When a free-standing 0.65 nm diameter [111] nanowire of N1 Ta1 [Fm3̄m, No. 225] (modeled as a periodic Ta₁₂N₁₂ cell of 24 atoms) is calculated with r²SCAN (remark: partly reconstructed from the ideal cut; magnetic here, unlike the bulk, perhaps spuriously), the average bond length change upon relaxation from the ideal cut is 3.5 % and the maximum wire width measured from nucleus to nucleus is 5.8 Å.